Simulation summary

[r2SCAN+rVV10] initially bare HfN(100), after adsorbing 9.8 F per nm², 0.81 nm² cell (remark: a rebuilt layer, which a real surface needn't reach; from a provisional projection; r2SCAN+rVV10's magnetism here may be an artefact): mean F-Hf ICOHP (added F bonded to 2 Hf) = -4.34 eV, mean F-Hf bond order ICOBI (added F bonded to 2 Hf) = 0.44